First-principles data

With LDA, we obtain for orthorhombic ordered In$_{0.8}$Al$_{0.2}$As$_{0.6}$Sb$_{0.4}$ [Imm2] a ΔE$_{f}$ of -0.18 eV atom⁻¹.